Calculations on an O atom (bonded to 2 In, 1 Ga and 1 Zn at 1.80 to 2.47 Å) in amorphous InGaZnO4 (cooled at 3 K/ps) (defect-free, quenched sample 3) with DFT (r2SCAN) (remark: such values missed their lab check; a learned potential made the glass) yield a ¹⁷O NMR quadrupolar coupling parameter C_Q of 2.14 MHz and an asymmetry parameter η of the electric field gradient tensor of 0.12.